- (NH4)2OsBr6 in I4/mmm, No. 139: r2SCAN+rVV10 CBM effective mass 4.80 m_e
- LiAgCl2 in P-4m2, No. 115: r²SCAN CBM effective mass 0.45 m_e
- C18H12Lu2O14 in P-1, No. 2: r2SCAN+rVV10 CBM effective mass 3.60 m_e
- Rb2DyErSe4 in P2/m: r2SCAN+rVV10 CBM effective mass 0.52 m_e